When MnPt9In2 (P4/mmm) is calculated with r²SCAN, the magnetic moment per atom is 0.4 μB per atom.

When PdPtTi6 (Pm-3) is calculated with r²SCAN, the magnetic moment per atom is 0.1 μB per atom.

We ran r²SCAN on AlV2 (I4/mmm) and found that its magnetic moment per atom is 0.0 μB per atom.

We ran r²SCAN on K2MnCr2S6 (C2/m) and found that its magnetic moment per atom is 0.8 μB per atom.

We ran r²SCAN on Ca3CuNi (P2_1/m) and found that its magnetic moment per atom is 0.0 μB per atom.

We ran r2SCAN+U on chromium(III) metaphosphate (C2/c) and found that its magnetic moment per atom is 0.0 μB per atom.

When Ru3Ta2Ti (P4/mmm) is calculated with r²SCAN, the magnetic moment per atom is 0.0 μB per atom.

We ran r2SCAN+U on CuFeMg30O32 (P4/mmm) and found that its magnetic moment per atom is 0.1 μB per atom.

We ran r2SCAN+U on Cr3FO12Sr5 (P6_3) and found that its magnetic moment per atom is 0.1 μB per atom.

We ran r2SCAN+rVV10 on AmCl4 (P-1) and found that its magnetic moment per atom is 1.2 μB per atom.

We ran r2SCAN+rVV10 on C5H8CuO5 (P2_1/c) and found that its magnetic moment per atom is 0.1 μB per atom.

When C24H24MnN2O8 (P-1) is calculated with r2SCAN+rVV10, the magnetic moment per atom is 0.1 μB per atom.

When FeMn3Ni2O24P6 (P1) is calculated with r2SCAN+U, the magnetic moment per atom is 0.0 μB per atom.

We ran r²SCAN on FeSc2Zn (P4/mmm) and found that its magnetic moment per atom is 0.3 μB per atom.

We ran r²SCAN on GeTi5 (Cmmm) and found that its magnetic moment per atom is 0.0 μB per atom.

We ran r²SCAN on CrW3 (Fm-3m) and found that its magnetic moment per atom is 0.1 μB per atom.

We ran r²SCAN on Ag4Ga4Sr3 (Immm) and found that its magnetic moment per atom is 0.0 μB per atom.

When FeLiO6Si2 (C2/c) is calculated with r2SCAN+U, the magnetic moment per atom is 0.0 μB per atom.

We ran r2SCAN+U on Mn3O6V (Cmc2_1) and found that its magnetic moment per atom is 0.0 μB per atom.

When YBi3Cr4O12 (Pm) is calculated with r2SCAN+U, the magnetic moment per atom is 0.0 μB per atom.

We ran r2SCAN+U on YbCoO3 (Pnma) and found that its magnetic moment per atom is 0.2 μB per atom.

We ran r²SCAN on CrRuV2 (P4/mmm) and found that its magnetic moment per atom is 0.0 μB per atom.

When MnPd4Zn3 (Pmmm) is calculated with r²SCAN, the magnetic moment per atom is 0.6 μB per atom.

We ran r²SCAN on CuNi8Pt6 (P-1) and found that its magnetic moment per atom is 0.6 μB per atom.

We ran r²SCAN on MnSb2Zr6 (P-62m) and found that its magnetic moment per atom is 0.0 μB per atom.

We ran r²SCAN on Sc3CoSi3 (C2/m) and found that its magnetic moment per atom is 0.0 μB per atom.

When AlO6V3 (C2) is calculated with r2SCAN+U, the magnetic moment per atom is 0.2 μB per atom.

When Co3MnN4 (I-42m) is calculated with r²SCAN, the magnetic moment per atom is 0.0 μB per atom.

We ran r²SCAN on K4NpO12Pa3 (Im-3m) and found that its magnetic moment per atom is 0.0 μB per atom.

We ran r²SCAN on Na3Ti2VSe6 (C2/m) and found that its magnetic moment per atom is 0.3 μB per atom.

We ran r2SCAN+U on Cl6Fr2NaNp (Fm-3m) and found that its magnetic moment per atom is 0.4 μB per atom.

When CsEu2LiO4 (Cmcm) is calculated with r²SCAN, the magnetic moment per atom is 1.5 μB per atom.